At the DFT-LDA level, In₂Ti₂O₇ in C2/m ((001) in-plane biaxial strain of -3%) shows a calculated lowest direct band-gap energy E_dir of 3.148 eV.
At the HSE06+D3 level, bcc selenium(VI) fluoride in Im-3m shows a calculated lowest direct band-gap energy E_dir of 7.027 eV.
According to M08-HX, ordered In₀.₅Ga₀.₁₂₅Al₀.₃₇₅P in P-4m2 has a calculated lowest direct band-gap energy E_dir of 4.341 eV.
At the SG4 level, Cu₂CdTiS₂Te₂ in Fmm2 (P = 2 GPa) (remark: doubtful: the gap is so narrow that the bands may be crossed or inverted) shows a calculated lowest direct band-gap energy E_dir of 0.325 eV.
At the HSE level, strontium aluminum niobate in Fm-3m ((001) in-plane biaxial strain of +2%) shows a calculated lowest direct band-gap energy E_dir of 4.475 eV, a strain energy of 9.040 meV per atom and a mean in-plane stress σ∥ (positive = tensile) of 6.182 GPa.
At the DSH level, K2AgSbO4 in I-4 (on the lattice of K2NaSbO4) shows a calculated lowest direct band-gap energy E_dir of 4.309 eV.
At the LDA (VWN) level, CsAcS₂ in P6₃/mmc shows a calculated lowest direct band-gap energy E_dir of 2.625 eV.
According to HSE, ZrTi₂O₆ in Cm (P = 5 GPa) has a calculated lowest direct band-gap energy E_dir of 4.784 eV.
At the HSE level, magnesium selenide in R3m shows a calculated lowest direct band-gap energy E_dir of 3.655 eV. When MgSe (zinc blende, F-43m) is measured, the band gap is 4.05 eV (300 K).
According to evGW@r2SCAN, Mn2GeS4 in I-42m has a calculated lowest direct band-gap energy E_dir of 3.749 eV.
According to HSE, AlB₂N₃ in P3m1 ((11-20) in-plane biaxial strain of +2%) has a calculated lowest direct band-gap energy E_dir of 5.516 eV.
According to HSE, BaPdO₃ in P6₃mc has a calculated lowest direct band-gap energy E_dir of 3.542 eV.
At the HISS level, ordered CaZr₀.₅Ti₀.₅N₂ in P2/m (P = 4 GPa) shows a calculated lowest direct band-gap energy E_dir of 1.550 eV.
At the PBEsol+SOC level, ZnHfN₂ in P3m1 shows a calculated lowest direct band-gap energy E_dir of 2.427 eV.
According to HSE, 10H-ZnS in P63mc (-0.8% biaxial strain in the (0001) plane) has a calculated lowest direct band-gap energy E_dir of 3.430 eV. Experimentally, unstrained ZnS (zinc blende, F-43m) has a band gap of 3.7 eV.
According to vdW-DF-cx, ordered Mg₀.₇₅Zn₀.₂₅O in P4/nmm has a calculated lowest direct band-gap energy E_dir of 3.351 eV.
At the evGW0@r2SCAN level, ordered Mg₀.₅Zn₀.₅S₀.₂₅Se₀.₇₅ in R3m (lattice fixed to that of Cd₂Zn₂SSe₃) shows a calculated lowest direct band-gap energy E_dir of 3.066 eV.
According to HSE, CdZnTe2 in R3m (+4.5% shear strain between [1-100] and [0001]) has a calculated lowest direct band-gap energy E_dir of 1.599 eV.
At the DD-RSH-CAM+SOC level, Ba₂MgSe₂I₂ in I4/mmm (lattice fixed to that of Ba₂MgS₂I₂) shows a calculated lowest direct band-gap energy E_dir of 3.464 eV.
According to HSE, YSc6GaN8 in Cmmm has a calculated lowest direct band-gap energy E_dir of 1.278 eV.
According to r2SCAN+D3(BJ), AgInGeO₄ in I-4 has a calculated lowest direct band-gap energy E_dir of 1.290 eV.
According to AM05, SrPb₂Br₅Cl in Cm has a calculated lowest direct band-gap energy E_dir of 3.397 eV.
According to r²SCAN, RbYIn₂Br₆ in R3 has a calculated lowest direct band-gap energy E_dir of 3.679 eV.
At the DFT-LDA level, MgPbP2 in I-42d shows a calculated lowest direct band-gap energy E_dir of 0.459 eV.